Calculated properties

r2SCAN+rVV10 gives an N atom (in ClH7HfN3Si; bonded to 2 H and Hf; accepting an H bond from N) of the adsorbed product of the step Hf-N-H* + SiH2Cl2 → Hf-N-SiH2Cl* + HCl (earlier: HfCl4 binds at N-H and loses Cl as HCl, then NH3 replaces the grafted group's Cl with NH2, releasing HCl (three times)) on NH₂/NH-terminated β-Si₃N₄(0001) with 6.0 NH₂ nm⁻² and 6.0 NH nm⁻² (surface concentration Γ = 0.67 nm⁻²) (remark: the product may have lower forms) a bond length N-H of 1.02 Å, a bond length N-Hf of 2.13 Å, a hydrogen-bond length from H to its acceptor (accepted from N) of 2.19 Å and a height above the adsorbate-free surface's top heavy atom of 1.2 Å. r2SCAN+rVV10 predicts that an N atom (in H3N2Ru; bonded to 2 H, N and Ru) of the adsorbed product of the step O-Ru(C5H5)* + N2H4 → O-Ru(NHNH2)* + CpH (earlier: RuCp2 binds at O-H and loses Cp as CpH) on α-cristobalite SiO₂ (101) with silanol number α_OH = 4.9 nm⁻² (single silanols) (surface concentration Γ = 0.61 nm⁻²) (remark: the product may have lower forms) has a bond length N-H of 1.02 Å, a bond length N-N of 1.42 Å, a bond length N-Ru of 2.03 Å and a height above the adsorbate-free surface's top heavy atom of 1.3 Å.